Calculated properties

| Crystal | Theory | Remark | Activation barrier from the separately adsorbed reactants [eV] |
|---|---|---|---|
| surface reaction AlH3Cl(ads) + RuCl3(ads) → RuHCl3(ads) + AlH2Cl(ads) on Ru(0001) | RPBE//rev-vdW-DF2 | only an estimate, as no saddle converged | 0.77 |
| the reaction cyclo[CH(O)CH2CH2CHCHCH]* + O* → cyclo[CH(O)CH2CHCHCHCH]* + OH* on Mo(110) | RPBE//rev-vdW-DF2 | - | 1.55 |
| reaction Rh(EtCp)* + O* → Rh(cyclo[C(CHCH3)CHCHCHCH])* + OH* on Rh(211) | r2SCAN+rVV10//rev-vdW-DF2 | the same calculation in rev-vdW-DF2 missed its lab check; the slab's lower magnetic state isn't used | 1.23 |